Calculated properties

Formula & Symmetry & Theory & Refractive index anisotropy (Δn) & n \\
\hline
Fe$_{11}$O$_{12}$ & P$\bar{1}$ & HSE06, on the structure from r2SCAN+U, of the electrons alone, at long wavelengths & 0.244 & 2.389 \\
Zn2HfO4 & P4122 & HSE06, of the electrons alone, at long wavelengths & 0.001 & 1.962 \\